{"compound": "La3PtSn", "space_group": "Pnma", "system": "neutral Sn vacancy", "method": "r2SCAN", "vacancy-induced change in total magnetic moment [Bohr magnetons]": 0.00}
{"compound": "ZnInAsSe", "space_group": "R3m, rhombohedral", "system": "neutral zinc-site vacancy", "method": "r2SCAN+rVV10", "vacancy-induced change in total magnetic moment [Bohr magnetons]": 0.00}
{"compound": "AuSn₅Se₄", "space_group": "I4/mmm, tetragonal", "system": "neutral selenium-site vacancy", "method": "r2SCAN+rVV10", "vacancy-induced change in total magnetic moment [Bohr magnetons]": 0.00}
{"compound": "BIBO (BiB₃O₆)", "system": "neutral oxygen-site vacancy", "method": "r2SCAN", "vacancy-induced change in total magnetic moment [Bohr magnetons]": 0.00}
{"compound": "La₃IrGe₂", "space_group": "Pnma, orthorhombic", "system": "neutral lanthanum-site vacancy", "method": "PBEsol", "vacancy-induced change in total magnetic moment [Bohr magnetons]": 0.00}
{"compound": "Na₂AuBi", "space_group": "Cmcm, orthorhombic", "system": "neutral bismuth-site vacancy", "method": "r2SCAN", "vacancy-induced change in total magnetic moment [Bohr magnetons]": 0.00}
{"compound": "Cu₂CdGeTe₂S₂", "space_group": "C2, monoclinic", "system": "neutral cadmium-site vacancy", "method": "r2SCAN+rVV10", "vacancy-induced change in total magnetic moment [Bohr magnetons]": 0.00}
{"compound": "AgMg₂InTe₄", "space_group": "I-42m, tetragonal", "system": "neutral silver-site vacancy", "method": "r2SCAN+rVV10", "vacancy-induced change in total magnetic moment [Bohr magnetons]": 0.00}
{"compound": "La₄HfN₅", "space_group": "I4, tetragonal", "system": "neutral nitrogen-site vacancy", "method": "r2SCAN", "vacancy-induced change in total magnetic moment [Bohr magnetons]": 0.00}
{"compound": "Ba₃LaO₄", "space_group": "C2/m, monoclinic", "system": "neutral oxygen-site vacancy", "method": "r2SCAN", "vacancy-induced change in total magnetic moment [Bohr magnetons]": 0.00}
{"compound": "Mn₁₁Pd₂₁", "space_group": "P4/mmm, tetragonal", "system": "neutral manganese-site vacancy", "method": "r2SCAN", "vacancy-induced change in total magnetic moment [Bohr magnetons]": 5.77}
{"compound": "LaSbS₃", "space_group": "P2₁/c, monoclinic", "system": "neutral sulfur-site vacancy", "method": "r2SCAN+rVV10", "vacancy-induced change in total magnetic moment [Bohr magnetons]": 0.00}